Q: What does LAK on r²SCAN geometries give for a Zn atom (bonded to 4 O at 1.94 to 2.02 Å) (the lower in coupling of 2 such) in amorphous In-Ga-Zn oxide (In:Ga:Zn = 1:1:2) (defect-free, quenched sample 1) (remark: such values missed their lab check; a learned potential made the glass)?
A: The zinc-67 quadrupolar coupling C_Q is -11.0 MHz.

Task: estimate the r²SCAN with semicore states result for a Zn atom (bonded to 4 O at 1.91 to 2.10 Å) in amorphous oxide of In and Zn in the atomic ratio 1:1 (quenched, defect-free, sample ID 4) (remark: such values missed their lab check; a learned potential made the glass).
Answer: zinc-67 quadrupolar coupling C_Q 28.0 MHz

Q: What does LAK on r²SCAN geometries give for a Zn atom (bonded to 4 O; 3.68 Å from the defect) at interstitial H (charge -1; as a hydroxyl; nearest metals Zn at 2.4 Å, Zn at 2.5 Å, In at 2.6 Å, In at 2.6 Å and In at 2.7 Å) in a-InGaZnO (In:Ga:Zn = 2:1:3) (remark: such values missed their lab check; a learned potential made the glass; metals trap two of the electrons, and in HSE06 such forms are almost never as stable as charge +1; includes a lasting rearrangement of the glass)?
A: The zinc-67 quadrupolar coupling C_Q is 15.7 MHz.

Q: What does LAK on r²SCAN geometries give for a Zn atom (bonded to 4 O at 1.94 to 2.09 Å) (the lower in coupling of 2 such) in amorphous In-Ga-Zn oxide (In:Ga:Zn = 1:1:4) (defect-free, quenched sample 3) (remark: such values missed their lab check; a learned potential made the glass)?
A: The zinc-67 quadrupolar coupling C_Q is 17.8 MHz.

Q: What does HSE06 on r²SCAN geometries give for a Zn atom (bonded to 4 O; 3.80 Å from the defect) at interstitial H (charge -1; as H on metal; nearest metals Zn at 1.7 Å, In at 1.9 Å, In at 2.6 Å, Zn at 2.7 Å and In at 3.0 Å) in a-InGaZnO (In:Ga:Zn = 2:1:1) (remark: such values missed their lab check; a learned potential made the glass; usually not the lowest form at this charge)?
A: The zinc-67 quadrupolar coupling C_Q is 17.0 MHz.

Q: What does HSE06 on r²SCAN geometries give for a Zn atom (bonded to 4 O; 2.87 Å from the defect) at interstitial H (charge +1; as a hydroxyl; nearest metals Zn at 2.5 Å, Ga at 2.6 Å, In at 2.6 Å, Zn at 2.9 Å and In at 3.1 Å) in amorphous InGaZnO4 generated with a cooling rate of 270 K/ps (remark: such values missed their lab check; a learned potential made the glass)?
A: The zinc-67 quadrupolar coupling C_Q is 32.5 MHz.

Q: What does DFT (r2SCAN) give for a Zn atom (bonded to 4 O; 2.44 Å from the defect) at interstitial H (charge +1; as a hydroxyl; nearest metals Zn at 2.4 Å, Ga at 2.6 Å, Ga at 2.6 Å, Zn at 2.8 Å and Zn at 2.8 Å) in amorphous oxide of Ga and Zn in the atomic ratio 5:1 (remark: such values missed their lab check; a learned potential made the glass)?
A: The zinc-67 quadrupolar coupling C_Q is 33.0 MHz and the electric-field-gradient (EFG) asymmetry η is 0.08.

Q: What does DFT (r2SCAN) give for a Zn atom (bonded to 5 O; 3.71 Å from the defect) at an O vacancy holding one H (charge -1; as H on metal; the missing O was bonded to 1 In, 1 Ga and 1 Zn; nearest metals In at 1.7 Å, In at 2.0 Å, In at 2.3 Å, Zn at 2.3 Å and Zn at 3.7 Å) in a-InGaZnO (In:Ga:Zn = 5:1:6) (remark: such values missed their lab check; a learned potential made the glass; the structure isn't a minimum in HSE06; metals trap two of the electrons, and in HSE06 such forms are almost never as stable as charge +1)?
A: The zinc-67 quadrupolar coupling C_Q is -13.2 MHz and the electric-field-gradient (EFG) asymmetry η is 0.54.

Task: estimate the LAK on r²SCAN geometries result for a Zn atom (bonded to 4 O at 1.89 to 2.05 Å) in a-InGaZnO (In:Ga:Zn = 2:2:1) (quenched, defect-free, sample ID 2) (remark: such values missed their lab check; a learned potential made the glass).
Answer: zinc-67 quadrupolar coupling C_Q -17.6 MHz

Q: What does HSE06 on r²SCAN geometries give for a Zn atom (bonded to 4 O; 2.92 Å from the defect) at an O vacancy holding one H (charge -1; as H on metal; the missing O was bonded to 3 In and 1 Zn; nearest metals In at 1.9 Å, In at 2.2 Å, In at 2.2 Å, In at 2.4 Å and Zn at 2.9 Å) in amorphous In-Ga-Zn oxide (In:Ga:Zn = 4:2:3) (remark: such values missed their lab check; a learned potential made the glass; it may ionize in a larger cell; metals trap two of the electrons, and in HSE06 such forms are almost never as stable as charge +1)?
A: The zinc-67 quadrupolar coupling C_Q is 18.0 MHz.

Q: What does HSE06 on r²SCAN geometries give for a Zn atom (bonded to 3 O; to 4 O without the defect; 1.75 Å from the defect) at an O vacancy (charge 0; the missing O was bonded to 1 In and 2 Zn; nearest metals Zn at 1.6 Å, Zn at 1.7 Å, In at 1.9 Å, Zn at 3.0 Å and Zn at 3.0 Å) in a-InGaZnO (In:Ga:Zn = 1:3:6) (remark: such values missed their lab check; a learned potential made the glass; the sign means little, as η is near 1)?
A: The zinc-67 quadrupolar coupling C_Q is -14.2 MHz.

Task: estimate the DFT (r2SCAN) result for a Zn atom (bonded to 4 O; 3.68 Å from the defect) at an O vacancy (charge 0; the missing O was bonded to 2 In, 1 Ga and 1 Zn; nearest metals Ga at 1.8 Å, In at 2.1 Å, In at 2.1 Å, Zn at 2.5 Å and Ga at 3.5 Å) in a-InGaZnO (In:Ga:Zn = 5:1:3) (remark: such values missed their lab check; a learned potential made the glass; the sign means little, as η is near 1).
Answer: zinc-67 quadrupolar coupling C_Q 16.6 MHz and electric-field-gradient (EFG) asymmetry η 0.93